{"compound": "ordered Hf0.5Zr0.5O2", "space_group": "#7", "system": "Al_Hf-N_O complex, polar o-phase, alternating Hf/Zr (001) layers, q = +1, 3-coordinate O site, defect point group C1", "method": "r²SCAN", "bond length N-O (at the defect) [Å]": 1.421, "mean distance from Al to 2 O neighbours (for the defect's Al) [Å]": 1.832, "net spin moment [μB]": 1}
{"compound": "cubic Y2O3", "space_group": "Ia-3", "system": "Ge on Y's site next to N on O's site, charge +3, C1 symmetry", "method": "RPBE at r²SCAN's lattice", "bond length N-O (at the defect) [Å]": 1.370}